GAM gives orthorhombic PtCuAl [Ama2] (remark: doubtful: it relaxed to a cell whose proportions differ from the given one's by over 8%) a formation energy from the elements of -0.5 eV per atom.
WC predicts that cubic Ca3InO [Pm-3m] has a DOS near EF (about ±0.2 eV) of 0.704 states/eV per atom.
PBEsol gives tetragonal Mn3Co4Ge [I4/mmm] an elastic tensor component C13 of 184.1 GPa, an elastic tensor component C33 of 317.0 GPa, an elastic tensor component C44 of 152.5 GPa, a maximum site-projected spin moment of 2.901 μB, a Hill-averaged Poisson ratio of 0.293 and a vL (polycrystal) of 6.542 km/s.
HSE06+D3(BJ) gives tetragonal Zr4TeSe3 [I4mm] a formation energy from the elements of -1.4 eV per atom.
PBEsol gives Ti2Pt2NiCuAl2 [P-4m2] (at 2.5 GPa) a lowest ω_opt(Γ) (< 0 if imaginary) of 18.80 1/cm.
LDA predicts that hexagonal V4AuC2S [P-6m2] has an atomic volume of 11 Å³ per atom.
HSE06 predicts that monoclinic Li3SbSe3S [Cm] (remark: without LO-TO splitting) has a highest phonon wavenumber at q = 0 (without LO–TO splitting) of 370 1/cm.
PBEsol predicts that trigonal PbHgSSe [P3m1] has a Debye temperature from elastic constants of 153.8 K.
SevenNet-0 (machine-learned potential) gives Cu6Zn2N [P4/mmm] a Hill-averaged shear modulus GH of 19.09 GPa, an E_Hill of 54.13 GPa, an elastic tensor component C11 of 183.6 GPa, an elastic tensor component C12 of 88.03 GPa, an elastic tensor component C13 of 90.61 GPa and an elastic tensor component C33 of 112.6 GPa.
PET-MAD-S 1.6 (machine-learned potential) predicts that B20 NiSi [P213] (+2.4% uniaxial strain along [001]) has a lowest ω_opt(Γ) (< 0 if imaginary) of 94.26 1/cm.
PBEsol gives marcasite iron ditelluride [Pnnm] a Debye temperature from elastic constants of 374.4 K.
PBEsol gives trigonal Pt2Cd [P-3m1] an atomic volume of 16 Å³ per atom.